According to PBEsol+D3(BJ), MgCd2Se3 (No. 44) has an effective mass of electrons of 0.10 m0.